{"formula": "AlH2F on Al-terminated NiAl(100)", "xc": "detailed balance with unit sticking on r2SCAN+rVV10//rev-vdW-DF2", "remark": "the same calculation in rev-vdW-DF2 missed its lab check on binding energies", "log10(k_des/s⁻¹) at 200 °C": -13.7, "log10(k_des/s⁻¹) at 300 °C": -8.4, "log10(k_des/s⁻¹) at 400 °C": -4.7}
{"formula": "AlCpCl2 adsorbed on Al-terminated Ni2Al3(10-11)", "xc": "detailed balance with unit sticking on r2SCAN+rVV10//rev-vdW-DF2", "remark": "the same calculation in rev-vdW-DF2 missed its lab check on binding energies", "log10(k_des/s⁻¹) at 200 °C": -8.8, "log10(k_des/s⁻¹) at 300 °C": -4.4, "log10(k_des/s⁻¹) at 400 °C": -1.4}
{"formula": "Ru(tmm)(CO)3 adsorbed on Al/Ru-terminated RuAl(110)", "case": "tmm: trimethylenemethane", "xc": "detailed balance with unit sticking on rev-vdW-DF2", "remark": "this method missed its lab check on binding energies; a pose with a barely broken bond is lower; some starts fell apart, so it may be short-lived", "log10(k_des/s⁻¹) at 200 °C": -13.8, "log10(k_des/s⁻¹) at 300 °C": -8.1, "log10(k_des/s⁻¹) at 400 °C": -4.1}